DFT results

With DFT-r2SCAN, we obtain for KNa3C4N4 [Fmm2] an average bond length from K to its 8 closest atoms of 2.905 angstrom.
Calculations on Ag2Mg2RbKTe4 [C222] with DFT-HSE06 yield an average bond length from K to its 8 closest atoms of 3.861 angstrom.